tetragonal lanthanum platinum copper germanide LaPtCuGe2 [P4/nmm, no. 129] by r2SCAN → bulk modulus B 117 GPa
orthorhombic Sc3ZnAl3 intermetallic [Imm2, no. 44] by r2SCAN (remark: metallic, and in good metals electrons carry most of the heat) → bulk/shear modulus ratio 1.35, speed of longitudinal sound waves 6.86 km/s, transverse sound velocity 4.19 km/s, mean sound speed 4.63 km/s, Debye temperature 516 K, κL,min 1.2 W/(m·K)
cubic Zr4Co7Ga6 intermetallic [Im-3m, no. 229] by r2SCAN → V/N 14.7 Å3/atom
cubic YScFe4 intermetallic [F-43m, no. 216] by r2SCAN → V/N 15.6 Å3/atom
C24H18Cl4N2O8 [P-1] by HSE06 → calculated electronic band gap 1.57 eV
monoclinic rubidium lutetium iron sulfide RbLuFeS3 [P21/m, no. 11] by r2SCAN+rVV10 → magnitude of the Lu quadrupole coupling constant 614 MHz, highest nuclear quadrupole resonance frequency of lutetium 130 MHz, Fe-site Vzz 6.04 ×10²¹ V/m², EFG asymmetry (Fe) 0.98
tetragonal lanthanum scandium copper arsenide LaScCu2As4 [P4mm, no. 99] by r2SCAN → worst-axis ρ0λ 294 ×10⁻¹⁶ Ω m²
tetragonal YTiIr2Ga intermetallic [I-4m2, no. 119] by r2SCAN → average volume of yttrium atoms by Bader partitioning 15.0 Å³, average volume of titanium atoms by Bader partitioning 10.2 Å³, average volume of iridium atoms by Bader partitioning 26.1 Å³, average volume of gallium atoms by Bader partitioning 14.4 Å³
rhombohedral Th2CP [R-3m, no. 166] by r2SCAN → shortest Th–C bond length 2.71 angstrom, shortest Th–P bond length 2.93 angstrom
InCrF6 [C2/m] by r2SCAN+U+rVV10 → net spin moment 0.38 μB/atom
LiTl2AgS4 [I-4] by r2SCAN+rVV10 → E_hull 12 meV per atom, atomization energy per atom 3.20 eV/atom, theoretical density 5.57 g/cm³, formation energy with SOC -0.469 eV/atom
orthorhombic gold diantimonide [Pnnm, no. 58] by r2SCAN+rVV10 → bare Drude plasma energy 5.31 eV, smallest principal value of unscreened ħω_p 4.62 eV, lowest plasmon energy ħω_pl 15.52 eV, plasmonic figure of merit −ε′/ε″ at 633 nm 0.10, absorptance averaged over the solar spectrum in the opaque limit 37 %, daylight transmittance of a 10 nm film 14 %
Ag5In [C2/m] by r2SCAN → mean imaginary dielectric constant ε₂ due to interband transitions at wavelengths of 800 to 2500 nm 26
trigonal barium neptunium niobium oxide Ba3NpNb2O9 [P-3m1, no. 164] by r2SCAN → E_f -3.18 eV/atom
RbCr4O8 [I4/m] by r2SCAN+U → mean Bader charge on rubidium atoms 0.88 e, mean Bader charge on chromium atoms 2.02 e, mean Bader charge on oxygen atoms -1.12 e
monoclinic K2Pt(CN)4I2 [P21/c, no. 14] by r2SCAN → shear modulus G 8.1 GPa, Young modulus 20.1 GPa, Poisson coefficient 0.24, theoretical density 3.65 g/cm³, B 11.6 GPa, universal anisotropy index A^U 0.89
tetragonal AgIn2Ga2 intermetallic [P4/mbm, no. 127] by r2SCAN → C_abs/V of a small sphere in water (400–700 nm) 5.9 μm²/μm³, C_abs/V of a small sphere in water (700–1350 nm) 1.3 μm²/μm³
orthorhombic magnesium vanadium oxide MgV2O4 [Pbcm, no. 57] by HSE06 → calculated minimum direct band gap 2.73 eV
monoclinic silver tin chloride Ag3SnCl7 [Cm, no. 8], 119Sn Mössbauer parameters by r2SCAN+rVV10 → isomeric shift of Sn referred to CaSnO3 or SnO2 0.84 mm/s, quadrupole splitting (QS) at the Sn site -0.14 mm/s, Sn-site Vzz 1.65 ×10²¹ V/m², EFG asymmetry (Sn) 0.31
trigonal potassium strontium scandium bromide KSrScBr6 [P-31c, no. 163] by r2SCAN+rVV10 shifted to the HSE06 gap → ordinary refractive index at 589 nm 1.80, refractive index nc at 589 nm 1.78
monoclinic indium gallium chromium sulfide InGa2CrS6 [C2/c, no. 15] by r2SCAN → mh* (⊥ bc plane) 0.98 m_0, mh* (∥ b) 3.1 m_0, effective hole mass along the crystallographic c axis 4.8 m_0
rhombohedral YPdAu4 intermetallic [R3m, no. 160] by r2SCAN → shear modulus G 31.8 GPa, Young modulus 88.3 GPa, Poisson coefficient 0.39, theoretical density 14.4 g/cm³, B 133 GPa, universal anisotropy index A^U 1.8
orthorhombic NpO(PO4) [Pnma, no. 62] by r2SCAN+U → net spin moment 0.00 μB/atom
YMg4Pt2 [P42/mnm] by r2SCAN → Drude plasma frequency 4.49 eV, root mean square (RMS) electron velocity on the Fermi surface 5.51 ×10⁵ m/s, electrical resistivity times electron MFP 14.8 ×10⁻¹⁶ Ω m², lowest plasma frequency ωp 4.10 eV, ωp,max 5.19 eV, best-axis ρλ 11.2 ×10⁻¹⁶ Ω m²